First-principles data

## wurtzite GaN (P63mc), Pd on Ga's site, charge -1, spin 1, about Cs symmetry, nucleus: Ga with 4 N at 1.90 to 1.96 Å, 3.24 Å from the atom with the most spin, mean of 2 alike
r2SCAN on HSE06 geometries results
e²qQ/h for ⁶⁹Ga: -12.7 MHz
Voronoi spin population of the atom: 0.002 electrons